Computed values

Compound, Case, Theory, Remark, "Bader charge transfer per unit area, F (positive when the F donates electrons) [e/nm²]"
7.5 F atoms/nm² at the interface between MnP-type PtSi(010) and MnP-type PtSi(010), "listed from the bottom up, close-packed rows parallel", r2SCAN, an idealized interface, -6.7
the CsCl-type RuSi(110) / 6.7 F atoms per nm² / CsCl-type RuSi(110) junction, "listed from the bottom up, close-packed rows parallel", r2SCAN, an idealized interface; a lower structure may exist, -5.9
the bcc Mo(110) / 7.1 F atoms per nm² / bcc Mo(110) junction, "listed from the bottom up, close-packed rows parallel", r2SCAN, an idealized interface, -5.5
contact between two (001) faces of ZrSi2 in the C49 structure with 7.3 fluorine atoms per square nanometer in between, "listed from the bottom up, close-packed rows parallel", r2SCAN, an idealized interface; a lower structure may exist, -5.9
the CsCl-type NiAl(110) / 6.9 F atoms per nm² / CsCl-type NiAl(110) junction, "listed from the bottom up, close-packed rows parallel", r2SCAN, an idealized interface; a lower structure may exist, -6.9
hcp Ru(0001)–F–Ru(0001) junction with 12.3 F atoms per nm², "listed from the bottom up, close-packed rows parallel", r2SCAN, an idealized interface, -8.2
the C11b MoSi2(110) / 2.8 F atoms per nm² / C11b MoSi2(110) junction, "listed from the bottom up, close-packed rows parallel", r2SCAN, an idealized interface, -2.6
(111)-oriented Al3Sc–F–Al3Sc sandwich with AuCu3-type leads and 3.5 interlayer atoms per nm², "listed from the bottom up, close-packed rows parallel, the two leads aligned", r2SCAN, an idealized interface, -3.2